Compound & Space group & System & Functional & Remark & Result \\
\hline
initially bare Al(111), then modified (added F: 1.2 per nm²) & - & recoil ejection of F from the surface, kick along the outward normal to the F atom, which has 1 F-Al bond to the surface and is outermost, 0.83 nm² cell at 0 K & DFT-r2SCAN & this method missed its lab check on differences between elements' cohesive energies & vertical dissociation energy for removing a neutral fluorine atom at fixed geometry 5.26 eV \\
pristine anatase TiO$_{2}$(101) & - & Xe atom (bonded to 2 F) of intact adsorbed XeF2, surface coverage 0.86 nm⁻² & HSE06 ΔSCF on r2SCAN+rVV10 geometries & not checked against measurements; at best metastable, as a reacted form is lower; less sure, as electrons probably drifted into a level that the hole pulls down & E$_{B}$(Xe 3d5/2) − E$_{B}$(Xe 3d5/2 of Xe bonded to 2 F in gas-phase XeF$_{2}$) -1.08 eV \\
4H-SiC & No. 186 & Si$_{C}$–Si$_{C}$ center, 4H polytype, charge +1, spin 1/2, on the hexagonal site of C and the hexagonal site of C, about Cs symmetry, nucleus: Si with 4 C at 1.85 to 1.90 Å, 3.72 Å from the atom with the most spin, mean of 2 alike & PBEsol on HSE06 geometries & - & N↑ − N↓ in the atom's Voronoi cell 0.006 electrons \\
the gas-phase dissociative ionization e⁻ + Fe(CO)4(PF3) → Fe(CO)4 + PF3⁺ + 2 e⁻ & - & - & B2GP-PLYP-D3(BJ)//ωB97X-D3(BJ) & not checked against measurements; the double hybrid and the other functionals disagree; a ground state's spin is unsure; spin-contaminated & thermodynamic energy threshold E$_{thr}$ at 0 K 14.67 eV \\
reactant complex of the gas-phase ligand exchange Cu(acac)2 + SiH(CH3)3 → CuH(acac) + Si(CH3)3(OC(CH3)(CHC(CH3)(O))) & - & doublet; acac: acetylacetonate & ωB97M-V//ωB97X-D3(BJ) & not checked against measurements & enthalpy change from the free reactants at 298 K -24.8 kJ/mol \\
gas-phase ligand-exchange reaction SiHCl$_{3}$ + In(CH$_{3}$)$_{3}$ → SiCl$_{3}$CH$_{3}$ + InH(CH$_{3}$)$_{2}$ & - & - & ωB97X-D3(BJ) & - & ΔS‡(298 K, 1 bar) relative to separated reactants on the singlet surface -190.5 J/(mol K); zero-point energy correction to the activation enthalpy from separated reactants (singlet pathway) 8.3 kJ/mol \\
reaction of [TiO(H$_{2}$O)$_{5}$]²⁺ with C$_{7}$H$_{6}$O$_{3}$ in water to give [Ti(C$_{7}$H$_{5}$O$_{3}$)(OH)(H$_{2}$O)$_{3}$]²⁺ and 2 H$_{2}$O & - & ligand, in any protonation state: salicylate & r2SCAN-D4/SMD//B3LYP-D4 with no outer waters & not checked against measurements, and ωB97M-V/SMD's mean absolute error on binding constants is 9.3 log units & log K$_{eq}$ at 25 °C 1.9 \\
TaAl$_{3}$ & No. 139 & D0₂₂, ideal tension in [101], relaxed transverse and shear stresses & DFT-r2SCAN & - & deformation energy ΔE at 15% strain in tension 197.9 meV per atom; deformation energy ΔE at 17.5% strain in tension 246.6 meV per atom; deformation energy ΔE at 20% strain in tension 292.9 meV per atom \\
amorphous SiO$_{2}$ with 4.1 OH/nm² & - & band of the bend of OH bonded to Hf (mixed with the torsion of OH bonded to Si; one mode per cell) at the reacting site before the step O-H* + O-Hf(OH)3* → (O)2Hf(OH)2* + H2O (earlier: HfCl4 binds at O-H and loses Cl as HCl, then H2O replaces the grafted group's Cl with OH, releasing HCl (three times)), supercell cross-section 1.5 nm² & DFT-PBEsol & not checked against measurements; one small patch, and a learned potential made the glass; less sure, as it couples to atoms that were held & infrared intensity I$_{⊥}$ (per cell, field perpendicular to the surface plane) 1.4 km/mol \\
amorphous InGaZnO_x (In/Ga/Zn molar ratio 1/4/1) & - & Ga atom (with a share of the trapped electrons; neighbours O at 1.91, 1.93 and 1.94 Å; nearest metal Ga at 2.52 Å; 1.52 Å from the defect) at an O vacancy (charge 0; the missing O was bonded to 2 Ga and 1 Zn; nearest metals Ga at 1.5 Å, Ga at 1.6 Å, Zn at 2.7 Å, Ga at 3.0 Å and Ga at 3.5 Å) & LAK ΔSCF on r2SCAN geometries & not checked against measurements; a learned potential made the glass & Ga 2p BE shift vs. mean Ga BE of the defect-free film -0.05 eV \\
β-Si$_{3}$N$_{4}$ & - & B$_{Si}$–Mg$_{Si}$ center, charge -2, spin 1/2, about Cs symmetry, nucleus: Si with 4 N at 1.73 to 1.77 Å, 3.19 Å from the atom with the most spin, mean of 2 alike & DFT-HSE06 & the isotropic part lacks core polarization & isotropic ²⁹Si hyperfine parameter A$_{iso}$ 3.00 MHz; ²⁹Si anisotropic hyperfine parameter b (with A∥ = a + 2b) -0.64 MHz \\
low-density a-InGaZnO$_{4}$ (ρ = 4.75 g/cm³) & - & In atom (neighbours O at 2.11, 2.13, 2.20, 2.24, 2.25 and 2.38 Å; nearest metal Ga at 3.04 Å; 3.68 Å from the defect) at interstitial H (charge 0; as a hydroxyl; nearest metals Ga at 2.4 Å, Zn at 2.6 Å, In at 2.7 Å, Ga at 3.2 Å and Zn at 3.2 Å) & HSE06 on r2SCAN geometries & a learned potential made the glass; it may ionize in a larger cell & s-like net spin within the atom's PAW radius 0.008 electrons; spin-up minus spin-down p occupancy of the atom's PAW sphere 0.000 electrons; local d spin magnetization in the PAW sphere 0.001 electrons \\
amorphous InGaZnO_x (In/Ga/Zn molar ratio 5/1/3) & - & In atom (bonded to 5 O; to 6 O without the defect; 2.66 Å from the defect) at interstitial H (charge -1; as a hydroxyl; nearest metals In at 2.5 Å, In at 2.5 Å, Zn at 2.5 Å, In at 2.6 Å and In at 2.7 Å) & HSE06 on r2SCAN geometries & such values missed their lab check, which had only other elements; a learned potential made the glass; it may ionize in a larger cell; metals trap two of the electrons, and in HSE06 such forms are almost never as stable as charge +1; includes a lasting rearrangement of the glass & ¹¹⁵In quadrupole coupling C_Q (eQV_zz/h) -170 MHz \\
HfO$_{2}$-covered Si(001) & - & Hf atom (bonded to 6 O at 2.00 to 2.21 Å; 3.8 Å from the defect's centre; 5.6 Å into the amorphous HfO2 from the interface) at an O vacancy (charge 0; 6.6 Å into the amorphous HfO2 from the interface) in a stack & HSE06 ΔSCF & atoms' shifts narrowly missed their lab check; one small model of the interface; the frozen core made Hf's shifts 21% too large in test molecules & Hf 4f core-level shift relative to the same atom in the defect-free structure -0.02 eV \\
the gas-phase dissociative ionization e⁻ + W(C2Me2)(CO)5 → W(CO)5⁺ + MeC≡CMe + 2 e⁻ & - & C2Me2: 2-butyne & PBE0-D3(BJ)//ωB97X-D3(BJ) & not checked against measurements & thermodynamic energy threshold E$_{thr}$ at 0 K 9.72 eV \\
H/Si$_{0.5}$Ge$_{0.5}$(100)-(2×1) with two H per dimer, one on each atom & - & Cl atom (in Cl3Si; bonded to Si; one of 3 alike) of the adsorbed product of the step Si-H* + SiCl4 → Si-SiCl3* + HCl, surface coverage 0.82 nm⁻² & HSE06 ΔSCF on r2SCAN+rVV10 geometries & not checked against measurements; one random arrangement of the alloy; the product may have lower forms & Cl 2p3/2 BE shift (reference: Cl attached to Si in SiCl$_{4}$ vapor) -2.33 eV \\
bare Rh(111) & - & band of the C-O stretch of CO bonded to three Rh (one mode per cell) at the reacting site after the step Ni(CO)4 → Ni(CO)3* + CO*, 1.0 nm² cell & DFT-PBEsol & the product may have lower forms & average length of the stretching bonds 1.193 angstrom \\
c-In$_{2}$O$_{3}$ & - & Cd$_{In}$, indium site of C2 point symmetry, charge q = -1, scattering from mobile carriers omitted, [defect] = 1 × 10²⁶ m⁻³ & PBEsol (partly with r2SCAN force constants) + T-matrix and Boltzmann transport & the same calculation in r2SCAN missed its lab check on dopants that give free carriers; the defect's scattering is probably a little low & mode-averaged phonon-defect scattering rate at 0.5 THz with only the interatomic force constants (IFCs) perturbed 0.0051 ns⁻¹; mode-averaged phonon-defect scattering rate at 1 THz with only the interatomic force constants (IFCs) perturbed 0.086 ns⁻¹; mode-averaged phonon-defect scattering rate at 1.5 THz with only the interatomic force constants (IFCs) perturbed 0.54 ns⁻¹; mode-averaged phonon-defect scattering rate at 2 THz with only the interatomic force constants (IFCs) perturbed 3.0 ns⁻¹; mode-averaged phonon-defect scattering rate at 3 THz with only the interatomic force constants (IFCs) perturbed 23 ns⁻¹; mode-averaged phonon-defect scattering rate at 4 THz with only the interatomic force constants (IFCs) perturbed 24 ns⁻¹ \\
F migration toward the Ni/Si-terminated (111) face of NiSi from just beneath it & - & axes b < a < c, weakest-bound atom of a 10.4 F atoms/nm² adlayer (8 per cell), rest left on the surface, from its most stable site within 2.15 Å below the surface to its most stable surface site & rev-vdW-DF2 + harmonic transition-state theory & not checked against measurements; metastable, as a structure with another adatom moved lies lower; the saddle leads to a state with another adatom moved & log₁₀[k(200 °C)/s⁻¹] 11.4; log₁₀[k(300 °C)/s⁻¹] 11.6; log₁₀[k(400 °C)/s⁻¹] 11.8 \\
α-Al2O3 & R-3c & K on Al's site & DFT-HSE06 & - & d$_{min}$(K–O), q = 0 2.16 angstrom; K dopant offset from the lattice site at q = 0 0.55 angstrom \\
cubic ZnSe & - & v$_{Zn}$, spin state with total moment 1 μB for defect charge -1 and 0 μB for defect charge -2 & DD-r2SCAN & - & charge-state transition level (-2/-1) referenced to the VBM 0.81 eV; charge-state transition level (-2/-1) under the CBM 2.00 eV \\
the aqueous cleavage of the Ge-Si bond of Ge(OH)3-SiH3 (a cluster model of SiGe) by HF with H3O⁺ & - & 3 further explicit waters, etchant at 1 mol/L, its parts already together, associative path & ωB97M-V/SMD//B3LYP-D4 & this method missed its lab check & relative Gibbs energy of the pre-reactive complex (25 °C, separated reactants as zero) 15.2 kJ/mol; G(TS1) − ΣG(isolated reactants) at 25 °C (Ge–F bond formation and 2 H transfers) 30.0 kJ/mol; ΔG of the adduct intermediate with respect to the separate reactants at 25 °C 6.7 kJ/mol; ΔG(TS2, Ge–Si cleavage + 3 H transfers) vs. separated reactants at 25 °C 193.7 kJ/mol; Gibbs energy ΔG of the post-reactive complex relative to the reactants at infinite separation (25 °C) -2.4 kJ/mol \\
amorphous In-Ga-Zn oxide (In:Ga:Zn = 5:1:6) & - & Ga atom (bonded to 4 O; 3.90 Å from the defect) at an O vacancy holding one H (charge +1; as H on metal; the missing O was bonded to 2 In and 2 Zn; nearest metals Zn at 2.0 Å, In at 2.1 Å, In at 2.1 Å, Ga at 3.7 Å and Ga at 3.7 Å) & DFT-r2SCAN & not checked against measurements; a learned potential made the glass; includes a lasting rearrangement of the glass; without the cell's charged background, about 0.2 eV higher per unit of positive charge; with the core hole its sign may differ & initial-state gallium 1s core-electron binding energy minus its mean value in the film without defects -0.10 eV; ΔE$_{B}$(Ga 1s, initial state) with respect to the same site in the defect-free cell 0.08 eV \\
In-Ga-O in the amorphous phase (In:Ga at. ratio 2:1) & - & O atom (neighbours Ga at 1.99 Å (which has 4 O), In at 2.16 Å (5 O), In at 2.20 Å (5 O), In at 2.28 Å (4 O); 3.99 Å from the defect) at an O vacancy (charge 0; the missing O was bonded to 3 In; nearest metals In at 1.7 Å, In at 2.0 Å, In at 2.2 Å, In at 3.2 Å and In at 3.3 Å) & r2SCAN with a full core hole & such values missed their lab check; a learned potential made the glass & O K-edge NEXAFS onset shift referenced to the same atom without the defect 0.53 eV; centre-of-gravity shift of the O K-edge absorption spectrum with respect to the same atom in the defect-free cell -0.01 eV \\
Ru at the Cu(111)/B1-TaN(111) CSL interface (Ta termination) & - & most compressed Cu site substituted (one solute per 0.72 nm²), 13:9 commensurate cells, misorientation 13.9°, TaN strains -2.3% and -2.3% & DFT-r2SCAN & not checked against measurements; an idealized interface, with no sites tried inside the TaN; the partner has distorted; the solute relaxes over 1 Å off that site & E$_{seg}$ relative to a substitutional site in bulk Cu (negative if bound) -0.37 eV \\
amorphous InGaZnO_x (In/Ga/Zn molar ratio 10/1/1) & - & In atom (bonded to 6 O; 3.78 Å from the defect) at an O vacancy (charge 0; the missing O was bonded to 3 In; nearest metals In at 2.1 Å, In at 2.2 Å, In at 2.8 Å, In at 3.6 Å and In at 3.6 Å) & HSE06 on r2SCAN geometries & such values missed their lab check, which had only other elements; a learned potential made the glass; it may ionize in a larger cell; includes a lasting rearrangement of the glass & ¹¹⁵In quadrupole coupling C_Q (eQV_zz/h) 163 MHz \\
Mo$_{3}$Si & No. 223 & Bi diffusing by the vacancy mechanism, replacing molybdenum, with a molybdenum-site vacancy as its partner & RPBE on r2SCAN geometries & not checked against measurements; an upper bound; activation energies built on it missed their lab check & migration energy along [010] 3.46 eV; upper bound on the migration barrier for three-dimensional diffusion 3.48 eV; highest saddle-point energy for solute jumps, relative to the most stable solute–vacancy pair 2.03 eV \\
A-La$_{2}$O$_{3}$ & - & Ge$_{La}$–v$_{La}$ center, charge -1, spin 1/2, about C1 symmetry, nucleus: Ge with 4 O at 1.76 to 1.79 Å, part of the defect, 3.37 Å from the atom with the most spin & DD-PBE0 on HSE06 geometries & this charge is never the stable one & C$_{Q}$(⁷³Ge) -19.6 MHz; N↑ − N↓ in the atom's Voronoi cell -0.002 electrons \\
N vacancy near the interface of SiO$_{2}$ on the polar faces of Al$_{0.25}$Ga$_{0.75}$N & - & d = 3.2 Å from interface 2 into Al$_{0.25}$Ga$_{0.75}$N, (000$\bar{1}$) N-face of Al$_{0.25}$Ga$_{0.75}$N abutting SiO$_{2}$, NN: 2 Al + 2 Ga & DFT-r2SCAN & one site in one model; includes a wider rearrangement of the stack; not converged with the cell's size; the same calculation in HSE06 missed its lab check & Hubbard U of the defect level, U_eff, with q = +2 as the middle charge state 0.17 eV; Hubbard U of the defect level, U_eff, with q = +1 as the middle charge state 2.14 eV; Hubbard U of the defect level, U_eff, with q = 0 as the middle charge state -0.03 eV; Hubbard U of the defect level, U_eff, with q = -1 as the middle charge state 0.72 eV \\
Zn(C$_{2}$H$_{5}$)$_{2}$ on acac-precovered Ir(111) (3.1 acac/nm²) & - & 1.61 nm² cell, acac: acetylacetonate & RPBE//rev-vdW-DF2 & the same calculation in rev-vdW-DF2 missed its lab check on clean surfaces; it may split as it lands; an adsorbed state may be short-lived; the layer has a lower arrangement that the search missed; the search may have missed a lower arrangement of the layer; the clean surface's cell may differ in width; it binds differently on the clean surface & weakening of adsorption relative to the clean surface (positive if weaker) 0.27 eV \\
Zn on Si's site near the interface of pseudomorphic Si0.75Ge0.25 on Si(001) & - & 2.0 Å into the Si from interface 1, at a site bonded to 4 Si, Fermi level at the VBM of Si0.75Ge0.25, against hcp Zn and Si & DFT-HSE06 & one site in one model; a hybrid's energy for a metal is a doubtful reference; not checked against measurements & E^f (q = 0) 2.35 eV; E^f (q = -1) 2.39 eV; E^f (q = -2) 2.79 eV \\
wurtzite AlN & P63mc & Li on Al's site next to O on N's site, charge 0, spin 1/2, about Cs symmetry, nucleus: Li with 3 N at 1.92 to 2.35 Å and 1 O at 2.03 Å, part of the defect, 2.35 Å from the atom with the most spin & r2SCAN on HSE06 geometries & - & a$_{iso}$(⁷Li) -9.00 MHz; axial component b of the ⁷Li hyperfine tensor (A∥ = A$_{iso}$ + 2b) 2.34 MHz; N↑ − N↓ in the atom's Voronoi cell 0.021 electrons \\